DFT results

1. Sr4As2Te (I41/amd): HSE06 calculated width of the largest electronic gap close to E_F 1.868 eV, calculated HOMO-LUMO gap 1.868 eV
2. theta-Al2O3 (C2/m), H substituting for O (site 1 of 3), 4.17% H: HSE06 calculated width of the largest electronic gap close to E_F 4.836 eV, calculated HOMO-LUMO gap 1.704 eV, total spin magnetic moment of the cell 1 Bohr magnetons, largest on-site spin moment 0.088 Bohr magnetons [lab value: undoped Al2O3 (θ, C2/m): band gap = 7.4 eV]